Relaxed structures from a DFT study of interstitial Cr in Al7BN8 (Cm)

They can include metastable forms and reference structures, such as a clean host or a free molecule. Learned potentials proposed many of the starting structures, and made any amorphous part.

A periodic cell (Al42B6CrN48, charge +2, atomic moments summing to 1.8 μB), relaxed in r2SCAN with forces of up to 0.37 eV/Å left:
97
Lattice="9.7657 0 0.0055 4.8829 -9.1373 0.0027 -0.0177 0 -10.5579" pbc="T T T"
Al 5.011 -6.091 -10.552
Al 4.865 -9.136 -10.548
N 12.91 -6.089 -10.529
N 8.001 -3.06 -10.455
Al 9.882 -3.048 -10.508
Al 5.007 0.001 -10.533
Al 7.377 -7.695 -9.692
Al 2.486 -4.6 -9.672
Al 7.38 -4.626 -9.666
Al 2.469 -1.509 -9.659
N 5.5 -7.631 -9.632
N 10.384 -7.59 -9.634
Al 12.262 -7.571 -9.646
N 10.39 -4.603 -9.65
N 5.497 -4.539 -9.646
N 5.477 -1.547 -9.612
Al 7.353 -1.548 -9.613
N 10.353 -1.494 -9.615
N 7.963 -7.989 -7.864
Al 9.877 -7.65 -7.873
Al 4.946 -7.604 -7.872
N 8.009 -4.937 -7.939
Al 4.883 -4.586 -7.931
Al 9.848 -4.638 -7.883
Al 4.883 -1.451 -7.87
N 12.818 -7.446 -7.779
N 3.02 -4.696 -7.797
N 2.991 -1.464 -7.79
Al 9.836 -1.533 -7.842
N 7.901 -1.552 -7.74
Al 7.454 -6.495 -7.074
N 5.692 -9.134 -7.005
N 10.428 -9.135 -6.966
N 5.602 -6.053 -6.992
N 10.617 -6.12 -7.002
B 12.226 -6.094 -6.986
Al 2.449 -3.08 -6.978
N 10.362 -3.086 -7.002
B 2.452 -0.095 -7.026
Al 12.259 -9.035 -6.931
N 5.684 -2.925 -6.943
B 7.218 -2.51 -6.779
Cr 6.888 -4.436 -6.381
N 7.854 -9.131 -5.397
N 12.749 -6.062 -5.377
N 7.842 -2.921 -5.354
Al 9.749 -9.105 -5.256
Al 4.863 -6.096 -5.259
Al 9.902 -6.071 -5.268
N 7.974 -6.036 -5.31
Al 9.773 -3.004 -5.272
Al 5 -9.118 -5.242
N 12.888 -9.097 -5.211
N 3.075 -3.038 -5.241
Al 4.908 -2.957 -5.172
N 5.495 -7.566 -4.352
N 5.591 -4.543 -4.434
Al 7.365 -7.582 -4.35
N 10.359 -7.602 -4.348
Al 12.247 -7.608 -4.327
Al 2.449 -4.528 -4.349
N 10.311 -4.52 -4.34
Al 2.469 -1.531 -4.346
N 10.361 -1.524 -4.34
N 5.475 -1.449 -4.312
Al 7.348 -1.399 -4.26
Al 7.482 -4.599 -4.15
Al 4.953 -7.621 -2.568
Al 9.847 -7.592 -2.561
Al 4.968 -4.544 -2.584
Al 9.843 -1.498 -2.55
N 12.807 -7.74 -2.498
N 7.929 -7.48 -2.533
Al 9.879 -4.564 -2.522
N 3.053 -4.447 -2.544
N 3.032 -1.651 -2.519
Al 4.941 -1.511 -2.537
N 7.929 -1.385 -2.46
N 7.966 -4.682 -2.41
N 5.721 -6.077 -1.756
N 5.55 -9.122 -1.704
N 10.599 -9.124 -1.718
B 12.226 -9.126 -1.681
B 7.355 -6.123 -1.688
N 10.452 -6.089 -1.707
Al 12.288 -6.091 -1.693
B 2.461 -3.018 -1.706
N 5.554 -3.039 -1.716
N 10.601 -3.026 -1.713
Al 2.503 -0.002 -1.712
Al 7.392 -3.021 -1.628
N 7.872 -6.148 -0.159
N 2.993 -3.047 -0.129
N 7.869 -0.002 -0.088
Al 9.777 -6.1 0.001
Al 4.886 -3.04 0
N 3.152 -0.037 -0.001

A periodic cell (Al42B6CrN48, atomic moments summing to 1.8 μB), relaxed in r2SCAN with forces of up to 0.17 eV/Å left:
97
Lattice="9.7657 0 0.0055 4.8829 -9.1373 0.0027 -0.0177 0 -10.5579" pbc="T T T"
N 8.048 -9.134 -10.55
Al 4.919 -3.045 -10.552
Al 9.907 -9.119 -10.532
Al 5.024 -6.11 -10.536
N 12.932 -6.096 -10.548
N 8.027 -3.046 -10.514
Al 7.393 -4.668 -9.789
Al 7.394 -1.424 -9.788
Al 2.563 -4.586 -9.698
N 10.483 -4.598 -9.732
Al 2.564 -1.508 -9.698
N 10.483 -1.494 -9.732
Al 7.398 -7.668 -9.629
N 5.51 -7.648 -9.622
N 10.393 -7.58 -9.619
Al 12.28 -7.562 -9.626
N 5.514 -4.549 -9.62
N 5.514 -1.542 -9.619
N 8.166 -5.004 -8.17
N 8.168 -1.089 -8.168
Al 9.975 -4.739 -7.978
Al 9.977 -1.353 -7.977
N 7.936 -7.841 -7.772
Al 4.955 -7.585 -7.85
Al 9.838 -7.644 -7.847
N 12.818 -7.389 -7.769
N 3.012 -4.648 -7.815
Al 4.954 -4.578 -7.827
Al 4.954 -1.513 -7.827
N 3.013 -1.447 -7.816
Cr 8.051 -3.046 -7.734
N 10.179 -3.046 -7.076
N 5.763 -9.089 -6.988
B 7.363 -9.117 -6.979
Al 12.292 -9.064 -7.006
Al 7.41 -6.165 -7.008
N 5.565 -6.08 -6.988
N 10.645 -6.137 -6.986
B 12.246 -6.111 -6.978
Al 2.412 -3.047 -7.001
N 5.565 -0.011 -6.987
N 5.643 -3.044 -6.882
B 7.098 -3.047 -6.229
N 12.763 -6.077 -5.394
N 2.997 -0.015 -5.4
Al 5 -9.134 -5.263
Al 4.884 -6.092 -5.277
N 8.006 -6.089 -5.255
Al 9.883 -6.093 -5.261
N 3.033 -3.045 -5.263
Al 4.884 0 -5.277
N 8.006 -0.002 -5.256
Al 4.887 -3.045 -5.16
Al 9.675 -3.045 -5.223
N 7.794 -3.046 -4.89
N 5.507 -7.591 -4.371
Al 7.385 -7.608 -4.386
N 10.39 -7.637 -4.369
Al 12.267 -7.622 -4.383
Al 2.468 -4.551 -4.364
N 10.362 -4.548 -4.369
Al 2.467 -1.541 -4.364
N 10.362 -1.541 -4.368
N 5.444 -4.607 -4.319
N 5.444 -1.483 -4.318
Al 7.323 -4.695 -4.232
Al 7.323 -1.397 -4.232
N 12.817 -7.712 -2.561
Al 4.964 -7.616 -2.597
Al 9.848 -7.612 -2.594
N 7.936 -7.52 -2.564
Al 9.846 -4.596 -2.578
Al 9.846 -1.494 -2.578
N 7.93 -4.755 -2.455
Al 4.938 -4.566 -2.543
N 3.031 -4.436 -2.526
N 3.029 -1.658 -2.526
Al 4.937 -1.525 -2.543
N 7.931 -1.338 -2.455
N 10.595 -3.045 -1.766
N 5.565 -9.118 -1.737
Al 7.399 -9.134 -1.709
N 10.597 -9.126 -1.733
B 12.255 -9.096 -1.723
N 5.715 -6.101 -1.736
B 7.373 -6.135 -1.726
N 10.448 -6.109 -1.735
Al 12.283 -6.097 -1.707
B 2.472 -3.048 -1.743
N 5.572 -3.045 -1.715
Al 7.412 -3.046 -1.717
N 12.772 -9.05 -0.212
N 7.889 -6.181 -0.215
N 3.054 -3.047 -0.161
Al 4.909 -9.126 -0.02
Al 9.792 -6.104 -0.019
Al 9.949 -3.046 -0.001

A periodic cell (Al42B6CrN48, charge -2, atomic moments summing to 1.9 μB), relaxed in r2SCAN with forces of up to 0.26 eV/Å left:
97
Lattice="9.7657 0 0.0055 4.8829 -9.1373 0.0027 -0.0177 0 -10.5579" pbc="T T T"
Al 7.395 -4.602 -9.794
Al 7.395 -1.49 -9.793
Al 2.499 -4.585 -9.701
N 5.505 -4.562 -9.699
N 10.409 -4.583 -9.722
Al 2.5 -1.507 -9.702
N 5.505 -1.528 -9.698
N 10.41 -1.509 -9.722
N 5.489 -7.65 -9.648
Al 7.372 -7.673 -9.639
N 10.373 -7.577 -9.645
Al 12.256 -7.557 -9.636
N 8.057 -4.764 -8.077
N 8.06 -1.328 -8.077
Al 4.947 -7.609 -7.874
Al 9.829 -7.62 -7.871
N 3 -4.722 -7.861
Al 4.893 -4.619 -7.93
Al 9.897 -4.589 -7.928
Al 4.894 -1.472 -7.929
Al 9.899 -1.502 -7.927
N 3.001 -1.371 -7.86
N 7.918 -7.792 -7.802
N 12.801 -7.438 -7.799
N 5.341 -3.045 -7.132
Cr 7.357 -3.047 -7.149
N 10.47 -3.046 -7.052
N 5.723 -9.122 -7.04
B 7.346 -9.135 -7.042
Al 12.287 -9.118 -7.012
N 5.553 -6.088 -7.032
Al 7.403 -6.113 -7.015
N 10.605 -6.105 -7.038
B 12.228 -6.096 -7.039
Al 2.573 -3.047 -7.01
N 5.554 -0.002 -7.031
N 12.776 -6.075 -5.434
B 7.73 -3.044 -5.411
N 3.011 -0.018 -5.439
Al 9.776 -9.135 -5.311
N 12.915 -9.091 -5.26
Al 4.893 -6.094 -5.314
N 8.031 -6.137 -5.263
Al 9.909 -6.091 -5.292
N 3.17 -3.046 -5.262
Al 5.117 -3.045 -5.298
Al 9.823 -3.046 -5.274
Al 0.144 0 -5.297
N 5.519 -7.591 -4.391
Al 7.396 -7.64 -4.398
N 10.4 -7.637 -4.389
Al 12.278 -7.59 -4.395
N 10.445 -4.581 -4.396
Al 2.54 -4.533 -4.395
Al 2.54 -1.56 -4.395
N 10.445 -1.51 -4.396
N 5.475 -4.634 -4.342
N 5.474 -1.457 -4.342
Al 7.345 -4.761 -4.215
Al 7.346 -1.33 -4.215
N 8.128 -3.047 -3.996
N 12.816 -7.653 -2.563
Al 4.958 -7.627 -2.614
N 7.935 -7.578 -2.566
Al 9.841 -7.602 -2.612
Al 4.956 -4.572 -2.576
Al 9.803 -4.59 -2.644
Al 4.955 -1.519 -2.576
Al 9.803 -1.502 -2.644
N 3.048 -4.426 -2.531
N 3.046 -1.668 -2.531
N 7.907 -4.924 -2.414
N 7.908 -1.169 -2.413
Al 7.451 -3.046 -1.928
N 10.434 -6.09 -1.75
B 2.467 -3.048 -1.773
N 5.589 -3.045 -1.774
N 10.579 -3.046 -1.801
N 0.668 -0.002 -1.755
N 10.578 -9.097 -1.743
B 12.248 -9.056 -1.694
B 7.365 -6.174 -1.696
N 5.697 -6.131 -1.746
Al 12.268 -6.062 -1.724
Al 2.502 -0.032 -1.73
N 12.761 -9.041 -0.156
N 7.878 -6.189 -0.159
N 3.026 -3.046 -0.166
N 8.02 -3.045 -0.093
Al 4.891 -9.134 -0.036
Al 9.897 -9.111 -0.006
Al 5.014 -6.118 -0.009
Al 9.774 -6.095 -0.034
N 12.911 -6.084 0.002
Al 4.934 -3.045 -0.049
Al 9.898 -3.046 -0.048
N 3.146 -0.007 -0.004

A periodic cell (Al42B6CrN48, charge -4, atomic moments summing to 1.9 μB), relaxed in r2SCAN with forces of up to 0.13 eV/Å left:
97
Lattice="9.7657 0 0.0055 4.8829 -9.1373 0.0027 -0.0177 0 -10.5579" pbc="T T T"
N 7.957 -9.079 -10.528
N 7.936 -3.122 -10.502
Al 9.812 -3.055 -10.542
Al 2.453 -4.613 -9.762
N 5.348 -4.593 -9.778
Al 7.372 -1.503 -9.761
N 5.466 -7.63 -9.662
N 10.337 -7.602 -9.666
Al 12.22 -7.59 -9.715
N 10.336 -4.58 -9.655
Al 2.431 -1.452 -9.686
N 5.463 -1.546 -9.682
N 10.347 -1.499 -9.697
Al 7.37 -7.524 -9.586
Al 7.274 -4.74 -9.615
Al 4.816 -4.688 -7.996
Al 4.755 -1.388 -7.951
N 8.039 -1.33 -8.044
Al 4.94 -7.596 -7.876
Al 9.756 -7.589 -7.888
N 12.788 -7.478 -7.894
N 2.928 -4.763 -7.934
Al 9.889 -1.51 -7.886
N 2.915 -1.343 -7.86
Al 9.945 -4.559 -7.809
N 7.87 -7.869 -7.742
Cr 6.852 -2.931 -7.645
Al 7.435 -6.007 -7.182
N 4.985 -3.038 -7.15
B 12.219 -6.127 -7.109
N 8.276 -4.214 -7.072
N 5.68 -9.12 -7.015
N 10.401 -9.122 -7.041
Al 12.258 -9.083 -7.027
N 5.543 -6.074 -7.026
N 10.586 -6.137 -7.039
Al 2.674 -3.074 -7.002
N 10.558 -2.987 -6.975
B 2.418 -0.007 -7.042
B 7.786 -3.335 -6.084
N 12.754 -6.121 -5.648
N 3.012 -0.07 -5.396
N 8.004 -6.156 -5.286
Al 4.853 -6.1 -5.294
Al 9.887 -6.127 -5.289
Al 4.955 -3.068 -5.295
Al 0.107 -0.026 -5.281
Al 4.906 -0.011 -5.304
N 7.995 -0.004 -5.266
N 3.075 -3.123 -5.17
Al 10.02 -3.097 -5.193
N 8.152 -3.081 -4.744
Al 7.377 -7.651 -4.429
N 10.414 -7.661 -4.386
N 5.504 -7.626 -4.414
N 5.541 -4.583 -4.409
N 5.504 -1.529 -4.386
Al 12.33 -7.519 -4.337
Al 2.596 -4.746 -4.285
N 10.468 -4.654 -4.336
Al 2.521 -1.577 -4.337
N 10.427 -1.515 -4.322
Al 7.381 -1.443 -4.256
Al 7.393 -4.756 -4.236
Al 4.858 -7.586 -2.663
Al 9.86 -7.628 -2.614
N 7.945 -7.533 -2.605
Al 4.839 -4.633 -2.645
Al 9.875 -4.607 -2.582
Al 4.93 -1.565 -2.599
Al 9.816 -1.494 -2.567
N 12.744 -7.96 -2.48
N 7.946 -4.778 -2.474
N 3.026 -1.587 -2.497
N 2.972 -4.236 -2.409
N 7.903 -1.439 -2.44
Al 12.321 -6.116 -1.928
N 5.708 -6.121 -1.803
B 7.364 -6.123 -1.76
N 5.524 -3.096 -1.777
N 5.652 -0.048 -1.752
N 5.522 -9.095 -1.747
Al 7.364 -9.081 -1.716
N 10.444 -6.123 -1.728
Al 7.363 -3.132 -1.702
B 2.445 -2.99 -1.71
N 10.526 -3.023 -1.731
B 7.361 -0.057 -1.718
N 7.844 -6.149 -0.298
N 12.738 -9.134 -0.171
Al 4.954 -6.14 -0.087
N 12.851 -6.123 -0.1
Al 4.847 -3.055 -0.061
N 2.955 -2.988 -0.105
Al 9.843 -9.129 -0.019
Al 14.638 -9.12 -0.022
Al 9.722 -6.091 -0.013

A periodic cell (Al42B6CrN48, charge +6), relaxed in r2SCAN with forces of up to 0.23 eV/Å left:
97
Lattice="9.7657 0 0.0055 4.8829 -9.1373 0.0027 -0.0177 0 -10.5579" pbc="T T T"
N 8.002 -9.119 -10.547
Al 9.863 -9.088 -10.534
Al 4.957 -6.151 -10.543
Al 9.729 -6.097 -10.544
N 12.864 -6.12 -10.533
Al 9.723 -0.003 -10.539
N 8.103 -3.068 -10.324
Al 7.219 -4.675 -9.874
Al 2.598 -4.54 -9.826
Al 2.565 -1.537 -9.825
Al 7.247 -1.483 -9.745
N 5.463 -7.664 -9.591
Al 7.34 -7.674 -9.624
N 10.346 -7.562 -9.58
Al 12.221 -7.577 -9.606
N 5.424 -4.55 -9.643
N 10.368 -4.535 -9.596
N 5.426 -1.549 -9.629
N 10.359 -1.539 -9.606
Cr 8.812 -3.21 -8.424
N 8.042 -4.59 -7.999
N 2.964 -4.529 -7.983
N 2.927 -1.56 -7.975
Al 4.87 -4.566 -7.871
Al 4.822 -1.506 -7.877
Al 9.799 -7.691 -7.828
Al 4.923 -7.556 -7.835
Al 10.851 -4.803 -7.831
Al 1.024 -1.343 -7.845
N 7.9 -7.709 -7.723
N 12.79 -7.58 -7.71
N 7.796 -1.885 -7.726
N 10.331 -3.083 -7.123
N 5.517 -6.024 -6.996
Al 2.649 -3.05 -6.98
N 5.509 -0.075 -6.988
N 5.766 -8.958 -6.893
N 10.671 -6.309 -6.882
Al 7.345 -6.101 -6.937
N 5.585 -3.022 -6.941
Al 7.342 -0.056 -6.923
B 7.271 -8.708 -6.721
B 12.161 -6.588 -6.694
B 7.016 -2.776 -6.648
N 7.861 -9.06 -5.37
N 12.75 -6.188 -5.361
N 7.76 -3.013 -5.375
N 3.069 -3.05 -5.253
Al 9.694 -3.043 -5.29
Al 4.952 -9.112 -5.196
Al 9.762 -9.134 -5.23
Al 4.885 -6.101 -5.24
Al 9.837 -6.122 -5.194
N 7.978 -6.048 -5.243
N 7.973 -0.041 -5.224
Al 4.925 -3.049 -5.139
Al 2.454 -4.568 -4.368
N 10.339 -4.54 -4.41
N 10.344 -1.552 -4.408
Al 2.454 -1.531 -4.37
Al 12.231 -7.699 -4.269
N 5.479 -7.586 -4.316
N 10.361 -7.645 -4.307
Al 7.349 -7.535 -4.292
N 5.457 -4.599 -4.328
Al 7.315 -4.601 -4.308
N 5.458 -1.496 -4.315
Al 7.32 -1.467 -4.256
Al 4.944 -4.578 -2.551
Al 9.829 -4.594 -2.609
N 3.03 -4.46 -2.554
N 3.025 -1.643 -2.557
Al 9.839 -1.498 -2.607
N 12.792 -7.779 -2.469
Al 4.942 -7.636 -2.543
Al 9.823 -7.599 -2.536
N 7.909 -7.469 -2.498
N 7.918 -4.692 -2.482
Al 4.938 -1.52 -2.542
N 7.927 -1.399 -2.45
B 2.48 -3.047 -1.843
N 10.597 -3.046 -1.838
Al 7.371 -9.126 -1.719
N 10.587 -9.131 -1.702
B 12.198 -9.114 -1.698
N 5.7 -6.104 -1.71
B 7.319 -6.145 -1.73
N 10.416 -6.071 -1.69
Al 12.25 -6.11 -1.711
N 5.581 -3.05 -1.69
Al 7.407 -3.048 -1.732
N 0.651 -0.021 -1.691
N 2.974 -3.04 -0.282
N 12.732 -9.126 -0.069
N 7.862 -6.157 -0.14
Al 10.091 -3.033 -0.109
Al 4.863 -3.042 -0.032

A periodic cell (Al42B6CrN48, charge +6, atomic moments summing to 1.7 μB), relaxed in r2SCAN with forces of up to 0.14 eV/Å left:
97
Lattice="9.7657 0 0.0055 4.8829 -9.1373 0.0027 -0.0177 0 -10.5579" pbc="T T T"
N 7.994 -9.112 -10.552
Al 9.86 -9.099 -10.525
Al 4.949 -6.146 -10.536
Al 9.728 -6.091 -10.526
N 12.851 -6.117 -10.522
Al 9.713 -0.011 -10.524
N 8.084 -3.066 -10.357
Al 7.215 -4.664 -9.874
Al 2.604 -4.523 -9.821
Al 2.564 -1.526 -9.808
N 5.418 -4.55 -9.652
N 5.453 -7.661 -9.594
Al 7.335 -7.672 -9.625
N 10.343 -7.563 -9.58
Al 12.219 -7.587 -9.598
N 10.364 -4.522 -9.575
N 5.402 -1.546 -9.637
Al 7.246 -1.51 -9.645
N 10.376 -1.538 -9.622
Cr 8.892 -3.322 -8.434
N 8.016 -4.644 -8.02
N 2.988 -4.493 -7.99
Al 4.886 -4.551 -7.87
N 2.912 -1.518 -7.946
Al 4.826 -1.503 -7.88
Al 9.802 -7.696 -7.825
Al 4.92 -7.557 -7.832
Al 10.902 -4.808 -7.81
N 7.788 -1.837 -7.765
Al 0.968 -1.352 -7.845
N 7.901 -7.716 -7.732
N 12.791 -7.591 -7.703
N 10.361 -3.096 -7.1
N 5.511 -6.025 -6.998
Al 2.643 -3.026 -6.973
N 5.597 -3.012 -6.951
N 5.517 -0.074 -6.986
N 5.76 -8.962 -6.897
N 10.683 -6.319 -6.877
Al 7.338 -6.114 -6.943
Al 7.368 -0.104 -6.937
B 7.278 -8.745 -6.751
B 12.161 -6.624 -6.683
B 7.051 -2.726 -6.704
N 7.861 -9.065 -5.375
N 12.749 -6.197 -5.354
N 7.764 -3.007 -5.389
Al 9.693 -3.038 -5.304
Al 4.949 -9.112 -5.203
Al 9.769 -9.134 -5.24
Al 4.885 -6.098 -5.249
N 7.978 -6.051 -5.248
Al 9.838 -6.118 -5.199
N 3.081 -3.05 -5.246
Al 4.943 -3.049 -5.161
N 7.971 -0.036 -5.215
Al 2.456 -4.566 -4.376
N 10.337 -4.537 -4.41
N 10.344 -1.551 -4.407
Al 2.457 -1.529 -4.379
Al 12.23 -7.708 -4.268
N 5.475 -7.587 -4.316
N 10.354 -7.643 -4.301
Al 7.352 -7.537 -4.31
N 5.454 -4.6 -4.329
Al 7.32 -4.588 -4.329
N 5.455 -1.496 -4.316
Al 7.325 -1.473 -4.266
Al 4.949 -4.571 -2.556
Al 9.832 -4.585 -2.618
N 3.02 -4.459 -2.553
N 3.013 -1.639 -2.556
Al 9.835 -1.501 -2.618
N 12.78 -7.782 -2.453
Al 4.953 -7.622 -2.546
Al 9.822 -7.604 -2.536
N 7.894 -7.465 -2.505
N 7.906 -4.69 -2.482
Al 4.948 -1.518 -2.544
N 7.919 -1.397 -2.45
B 2.485 -3.037 -1.829
N 10.594 -3.046 -1.837
Al 7.37 -9.115 -1.711
N 10.579 -9.13 -1.7
B 12.207 -9.124 -1.663
N 5.693 -6.1 -1.71
B 7.332 -6.128 -1.72
N 10.403 -6.07 -1.69
Al 12.253 -6.099 -1.698
N 5.573 -3.05 -1.701
Al 7.412 -3.034 -1.685
N 0.633 -0.021 -1.696
N 2.977 -3.03 -0.285
N 7.857 -6.151 -0.15
Al 10.057 -3.022 -0.113
N 7.833 -0.011 -0.062
Al 4.868 -3.034 -0.03

A periodic cell (Al42B6CrN48, charge -3, atomic moments summing to 2.5 μB), relaxed in r2SCAN with forces of up to 0.34 eV/Å left:
97
Lattice="9.7657 0 0.0055 4.8829 -9.1373 0.0027 -0.0177 0 -10.5579" pbc="T T T"
Al 7.391 -4.592 -9.786
Al 7.391 -1.5 -9.786
Al 2.496 -4.586 -9.7
N 5.5 -4.566 -9.704
N 10.408 -4.585 -9.731
Al 2.497 -1.507 -9.7
N 5.499 -1.525 -9.704
N 10.409 -1.508 -9.731
N 5.48 -7.657 -9.65
Al 7.365 -7.675 -9.639
N 10.364 -7.571 -9.646
Al 12.248 -7.555 -9.636
N 8.063 -4.784 -8.089
N 8.063 -1.307 -8.09
Al 4.941 -7.614 -7.875
Al 9.824 -7.614 -7.871
N 3.012 -4.736 -7.867
Al 4.907 -4.616 -7.931
Al 9.895 -4.585 -7.937
Al 4.907 -1.474 -7.931
Al 9.895 -1.505 -7.937
N 3.013 -1.357 -7.866
N 7.914 -7.795 -7.805
N 12.797 -7.434 -7.801
N 5.322 -3.044 -7.141
N 10.527 -3.045 -7.103
B 2.466 -0.004 -7.05
N 5.725 -9.126 -7.044
N 10.438 -9.132 -7.029
Al 12.291 -9.117 -7.013
N 5.557 -6.095 -7.033
Al 7.409 -6.112 -7.015
N 10.608 -6.101 -7.042
B 12.232 -6.089 -7.045
Al 2.622 -3.047 -7.019
Cr 7.408 -3.046 -7.034
N 12.777 -6.071 -5.437
N 3.011 -0.022 -5.442
Al 9.774 -9.13 -5.31
N 12.912 -9.067 -5.26
N 8.029 -6.16 -5.262
Al 4.892 -6.099 -5.314
Al 9.903 -6.081 -5.296
N 3.19 -3.046 -5.26
Al 5.169 -3.045 -5.297
B 7.83 -3.045 -5.264
Al 9.85 -3.046 -5.344
Al 0.137 -0.01 -5.301
Al 7.391 -7.651 -4.395
N 5.515 -7.601 -4.395
N 10.397 -7.627 -4.392
Al 12.272 -7.579 -4.392
N 10.456 -4.574 -4.41
Al 2.549 -4.527 -4.396
Al 2.548 -1.565 -4.396
N 10.455 -1.517 -4.409
N 5.469 -4.648 -4.337
N 5.468 -1.443 -4.337
Al 7.351 -4.754 -4.231
Al 7.351 -1.337 -4.232
N 8.151 -3.046 -3.81
Al 9.76 -4.561 -2.672
Al 9.76 -1.532 -2.671
Al 4.943 -7.638 -2.619
N 7.923 -7.605 -2.565
Al 9.826 -7.591 -2.617
N 12.805 -7.626 -2.563
Al 4.965 -4.579 -2.573
Al 4.964 -1.511 -2.573
N 3.053 -4.419 -2.529
N 3.051 -1.675 -2.528
N 7.881 -4.975 -2.412
N 7.881 -1.119 -2.412
Al 7.452 -3.046 -1.955
N 10.418 -6.07 -1.765
B 2.465 -3.048 -1.775
N 5.586 -3.045 -1.774
N 10.585 -3.046 -1.804
N 0.652 -0.021 -1.77
N 10.562 -9.075 -1.738
B 12.233 -9.03 -1.69
N 5.68 -6.153 -1.741
B 7.35 -6.201 -1.692
Al 12.252 -6.043 -1.727
Al 2.487 -0.051 -1.732
N 12.75 -9.033 -0.154
N 7.867 -6.197 -0.156
N 3.03 -3.047 -0.158
Al 4.936 -3.046 -0.052
N 8.023 -3.045 -0.109
Al 9.9 -3.046 -0.058
Al 9.889 -9.106 -0.006
Al 5.006 -6.122 -0.01
Al 9.761 -6.089 -0.045
N 12.903 -6.083 -0.001
N 3.137 -0.009 -0.006
Al 9.761 -0.003 -0.044

A periodic cell (Al42B6CrN48, charge -1, atomic moments summing to 1.1 μB), relaxed in r2SCAN with forces of up to 0.42 eV/Å left:
97
Lattice="9.7657 0 0.0055 4.8829 -9.1373 0.0027 -0.0177 0 -10.5579" pbc="T T T"
Al 7.376 -4.62 -9.791
Al 7.375 -1.472 -9.79
Al 2.491 -4.594 -9.702
N 5.493 -4.565 -9.696
N 10.399 -4.589 -9.702
Al 2.49 -1.499 -9.701
N 5.493 -1.525 -9.695
N 10.398 -1.502 -9.702
Al 7.37 -7.67 -9.641
N 5.487 -7.645 -9.645
N 10.371 -7.582 -9.642
Al 12.253 -7.559 -9.639
N 8.029 -4.77 -8.064
N 8.03 -1.323 -8.063
Al 4.943 -7.604 -7.87
Al 9.825 -7.625 -7.867
N 2.976 -4.719 -7.854
Al 4.87 -4.621 -7.933
Al 9.892 -4.601 -7.911
Al 4.871 -1.468 -7.931
Al 9.892 -1.49 -7.91
N 2.978 -1.374 -7.854
N 7.914 -7.794 -7.801
N 12.796 -7.437 -7.798
Cr 7.351 -3.048 -7.344
N 5.336 -3.045 -7.151
N 5.716 -9.118 -7.028
B 7.339 -9.133 -7.036
Al 12.276 -9.102 -7.001
N 5.546 -6.083 -7.031
Al 7.393 -6.129 -7.004
N 10.598 -6.11 -7.026
B 12.221 -6.098 -7.033
Al 2.542 -3.047 -7.007
N 10.418 -3.046 -7.015
N 5.546 -0.006 -7.03
B 7.69 -3.045 -5.654
N 12.78 -6.082 -5.428
N 3.015 -0.011 -5.433
Al 5.033 -9.132 -5.28
N 12.918 -9.119 -5.255
Al 4.9 -6.087 -5.312
N 8.036 -6.109 -5.258
Al 9.916 -6.096 -5.277
N 3.145 -3.046 -5.261
Al 5.067 -3.046 -5.325
Al 4.901 -0.005 -5.31
Al 9.874 -3.046 -5.208
N 5.525 -7.582 -4.388
Al 7.404 -7.625 -4.396
N 10.407 -7.646 -4.386
Al 12.287 -7.605 -4.393
N 5.502 -4.606 -4.362
N 10.459 -4.594 -4.366
Al 2.549 -4.544 -4.384
Al 2.548 -1.548 -4.384
N 5.501 -1.486 -4.362
N 10.458 -1.497 -4.366
N 8.151 -3.046 -4.296
Al 7.366 -4.738 -4.205
Al 7.366 -1.354 -4.205
N 12.826 -7.688 -2.56
Al 4.971 -7.621 -2.612
Al 9.855 -7.608 -2.61
N 7.945 -7.542 -2.563
Al 4.964 -4.562 -2.586
Al 9.841 -4.598 -2.609
Al 4.964 -1.529 -2.586
Al 9.842 -1.493 -2.609
N 3.059 -4.433 -2.528
N 3.057 -1.66 -2.528
N 7.928 -4.842 -2.414
N 7.929 -1.251 -2.413
N 10.593 -9.114 -1.753
N 5.711 -6.113 -1.756
B 2.477 -3.047 -1.758
N 5.582 -3.045 -1.758
Al 7.429 -3.046 -1.799
N 10.584 -3.045 -1.779
N 5.564 -9.125 -1.74
B 12.256 -9.087 -1.699
B 7.374 -6.144 -1.701
N 10.447 -6.102 -1.738
Al 12.282 -6.081 -1.723
Al 2.515 -0.012 -1.728
N 12.764 -9.051 -0.163
N 7.882 -6.18 -0.166
N 3.014 -3.046 -0.159
Al 4.895 -9.129 -0.028
Al 9.897 -9.112 -0.012
Al 5.014 -6.117 -0.015
Al 9.778 -6.1 -0.026
N 12.914 -6.09 0.002
Al 4.916 -3.045 -0.037
N 8.017 -3.046 -0.027
Al 9.899 -3.046 -0.019
N 3.147 -0.003 -0.003
